First-principles data

Calculations on Li2MoCl6 in R-3 with r2SCAN+U+rVV10 yield a formation enthalpy of -1.5 eV/atom.
Calculations on K2LiBP2O8 in No. 14 with r2SCAN meta-GGA yield a formation enthalpy of -2.5 eV/atom.